{"compound": "In4 Ir1 Pd3", "space_group": "P4/mmm", "method": "DFT (r2SCAN)", "basal-plane resistivity due to electron-phonon scattering at room temperature [μΩ·cm]": 12.42, "phonon-limited electrical resistivity ρ_c at room temperature [μΩ·cm]": 11.59, "dimensionless electron–phonon coupling λ_el-ph": 0.380, "electronic mean free path at room temperature [nm]": 11.89}
{"compound": "Au3 Ba1 Si1", "space_group": "R3m", "method": "DFT (r2SCAN)", "volume per atom [A^3/atom]": 23.3}
{"compound": "Rh2 Ta1 W3", "space_group": "Cmmm", "method": "hybrid DFT (HSE06)", "calculated E_g [eV]": 0.00}
{"compound": "As2 Ga2 In1 Sb1", "space_group": "Imm2", "method": "hybrid DFT (HSE06)", "formation energy [eV/atom]": -0.32}
{"compound": "FeIrSi2", "space_group": "P4/mmm", "method": "MACE-MPA-0 (machine-learned potential)", "remark": "doubtful: it relaxed to a cell whose proportions differ from the given one's by over 8%", "lowest zone-center optical phonon frequency (negative if imaginary) [cm-1]": 64.03}
{"compound": "C2 Sc1", "space_group": "P6/mmm", "system": "at the lattice parameters of ScB₂", "method": "MS0", "density of states N(E) averaged over approximately E_F ± 0.2 eV [states/eV per atom]": 0.434, "Fermi-surface average of v_F [10⁵ m/s]": 6.573}
{"compound": "MnAu5", "space_group": "P-62m", "method": "DFT (r2SCAN)", "lowest zone-center optical phonon frequency (negative if imaginary) [cm-1]": 49.76}
{"compound": "La2TlTe", "space_group": "Cmcm", "method": "PET-MAD-S 1.6 (machine-learned potential)", "lowest zone-center optical phonon frequency (negative if imaginary) [cm-1]": 34.25}
{"compound": "LaMnCoP2", "space_group": "I-4m2", "system": "on the lattice of SrMnCoP2", "method": "hybrid DFT (HSE06)", "density of states N(E) averaged over approximately E_F ± 0.2 eV [states/eV per atom]": 0.519}
{"compound": "Cr1 Ta5", "space_group": "C2/m", "system": "under uniaxial strain of +2% in the [001] direction", "method": "TM", "density of states N(E) averaged over approximately E_F ± 0.2 eV [states/eV per atom]": 1.198}
{"compound": "InGaAl2P4", "space_group": "I-4", "method": "hybrid DFT (HSE06)", "volume per atom [A^3/atom]": 21.7}
{"compound": "Ba2 Cl1 Sb1", "space_group": "R3̄m", "method": "rSCAN", "formation energy [eV/atom]": -1.87}
{"compound": "Be4 Hg1 S1 Te4", "space_group": "R3m", "method": "PET-MAD-S 1.6 (machine-learned potential)", "volume per atom [A^3/atom]": 23.1}
{"compound": "Ag1 Sn3", "space_group": "R3̄m", "method": "PET-OMat-S (machine-learned potential)", "lowest zone-center optical phonon frequency (negative if imaginary) [cm-1]": 70.44}
{"compound": "Ag1 P2", "space_group": "P2₁/c", "system": "+2% (100) biaxial strain, out-of-plane dimension fixed", "method": "DSH", "calculated E_g [eV]": 1.25}
{"compound": "Ag1 In1 Ti1", "space_group": "P6₃/mmc", "method": "hybrid DFT (HSE06)", "formation energy [eV/atom]": -0.02}